First-principles data

Compound  System  Functional  Remark  Result
B3 AlP  Si at the P position, q = -1, n_def = 1 × 10²⁰ cm⁻³, no scattering by free carriers  PBEsol (partly with r²SCAN force constants) + T-matrix and Boltzmann transport  the same calculation in r2SCAN missed its lab check on dopants that give free carriers; the defect's scattering is probably a little low; the change in the bonds probably reaches beyond the atoms calculated  κ_L (300 K, defect IFC perturbation only) 71.2 W m⁻¹ K⁻¹
low-density non-crystalline InGaZnO₄ (mass density 5.24 g/cm³)  O atom (bonded to 1 In and 2 Ga; 3.81 Å from the defect) at interstitial H (charge -1; as a hydroxyl; nearest metals Zn at 2.7 Å, In at 2.7 Å, Ga at 3.0 Å, Ga at 3.1 Å and In at 3.2 Å)  LAK on r²SCAN geometries  such values missed their lab check; a learned potential made the glass; metals trap two of the electrons, and in HSE06 such forms are almost never as stable as charge +1; includes a lasting rearrangement of the glass  ¹⁷O NMR quadrupolar coupling parameter C_Q 5.31 MHz
H-terminated Si(100)-(2×1) (one H per dimer atom)  Ir atom (in C10H14IrO4; bonded to 4 O, and to Si of the surface) of the adsorbed product of the step Si-H* + Ir(acac)3 → Si-Ir(acac)2* + Hacac, coverage 0.85 × 10¹⁴ cm⁻²  HSE06 ΔSCF on r²SCAN+rVV10 geometries  not checked against measurements; the product may have lower forms; less sure for a transition metal in a compound  core-level Ir 4f7/2 binding-energy shift (relative to Ir bonded to 6 O in gaseous Ir(acac)3) -1.20 eV
AlN  Ge at the N position, charge +1, spin 1, about Cs symmetry, nucleus: Al with 3 N at 1.86 to 1.88 Å and 1 Ge at 2.28 Å, 2.28 Å from the atom with the most spin  PBEsol on HSE06 geometries  the sign means little, as η is near 1  ²⁷Al nuclear quadrupole coupling constant (NQCC) -4.67 MHz
CoCp2 adsorbed on Ru(0001), with a quarter layer of O in hcp hollows (2×2)  associative (non-dissociative) adsorption at 0.99 nm⁻²  r²SCAN+rVV10  -  adsorbate net charge from Bader analysis 0.45 e; ΔΦ -2.44 eV; absolute Hirshfeld spin moment of the adsorbate 0.00 μ_B
AlMe3 adsorbed on hydroxylated monoclinic HfO2(001), with 7.6 bridging OH per nm²  associative (non-dissociative) adsorption at 0.95 nm⁻²  RPBE-D3//r²SCAN+rVV10  not checked against measurements; counts from the monomer, though the vapour can be largely dimers  adsorbate binding energy E_b (more negative = stronger binding) -1.35 eV
methyl-terminated amorphous SiO₂ with residual OH (2.8 Si-CH₃ and 1.4 OH per nm²), a model of SiOCH  reaction O-H* + AlMe2(OiPr) → O-AlMe(OiPr)* + CH4 (AlMe2(OiPr) = isopropoxodimethylaluminium), 1.45 nm² of surface per supercell  r²SCAN+rVV10  this method missed its lab check on barriers; one patch of a glass that a learned potential made; the slab may have a lower form  activation barrier from the adsorbed state 0.71 eV; transition-state energy relative to the separated reactants -0.75 eV
[Co(C₂O₄)(OH)(H₂O)₃]- (solvent: water)  octahedral, quartet, ligand bound by 2 carboxyl O; ligand, in any protonation state: oxalate  B3LYP-D4/C-PCM with no outer waters  -  highest harmonic vibrational frequency 3836 cm^-1
reactant adduct of the vapor-phase abstraction step SiH₃N(CH₃)₂ + Cl → SiH₂N(CH₃)₂ + HCl  in the doublet electronic state  ωB97M-V//ωB97X-D3(BJ)  not checked against measurements  H_rel (298 K, separated reactants as zero) -83.5 kJ mol⁻¹
adsorbate-free Cu(111) surface  ordered monolayer of the amine C10H6F17N (R-NH2 → RNH2*, R = 1H,1H,2H,2H-perfluorodecyl), coverage 3.64 molecules nm⁻², 2 per surface cell  optB88-vdW on rev-vdW-DF2 geometries  not checked against measurements  reaction energy per molecule relative to the uncoated surface and gas-phase molecules (negative = favorable) -1.77 eV
amorphous In-Ga-Zn-O (In:Ga:Zn = 5:1:6)  In atom (bonded to 5 O; 3.77 Å from the defect) at interstitial H (charge -1; as H on metal; nearest metals In at 2.1 Å, In at 2.2 Å, In at 2.2 Å, In at 2.9 Å and Zn at 2.9 Å)  DFT-r2SCAN  not checked against measurements; a learned potential made the glass; usually not the lowest form at this charge; without the cell's charged background, about 0.2 eV higher per unit of positive charge; with the core hole its sign may differ  initial-state In 1s binding energy relative to the average for indium in the defect-free film 0.30 eV; In 1s binding energy shift without final-state effects, relative to the same atom in the absence of the defect 0.01 eV
(111) MgO/BeO superlattice in the rock-salt structure  1 and 1 cation planes in turn, stress-free, space group R32, pseudocubic axes a ≤ b ≤ c  r²SCAN+rVV10  not checked against measurements; the rock-salt cell is probably only metastable; the structure is a saddle, not a minimum  unit cell parameter a 3.969 angstrom; unit-cell edge length b 3.969 angstrom; cell length c 3.969 angstrom; formula-unit volume 15.62 Å^3; greatest deviation of any interaxial angle from 90° 0.6 degrees
surface reaction CH₂CO_ads → CHCO_ads + H_ads on single-crystal Mo(110)  -  rev-vdW-DF2  this method missed its lab check  activation barrier relative to the adsorbed reactant 0.55 eV; transition-state energy relative to the gas-phase reactant -2.28 eV
the Ni vacancy on Al/Ni-terminated D513 Ni2Al3(11-20)  ideal cut  DFT-r2SCAN  not checked against measurements; a lower path may exist; this ideal face wouldn't be stable in equilibrium  harmonic TST attempt frequency for the [001] hop 130 THz; size of the imaginary frequency along the reaction coordinate at the transition state, migration along [001] 3.2 THz
Pbcn-phase HfO₂:Mo (Mo on 6.25% of cation sites) with compensating cation vacancies on 3.12% of cation sites  fully relaxed Hf₂₉Mo₂O₆₄ supercell, one special quasi-random structure  HSE06 on r²SCAN+rVV10 geometries  not checked against measurements  computed energy band gap (counting any defect levels) 3.62 eV
near-interfacial oxygen vacancy in the SiO₂/Si(001) system  0.0 Å into the Si from interface 1, total charge 0, reaction: Si-Si + H2 → Si-H + H-Si  DFT-r2SCAN  one path at one site in one model; the reactants have a lower arrangement; the products have a lower arrangement; not checked against measurements  reaction energy ΔE_r (E_FS − E_IS) -0.23 eV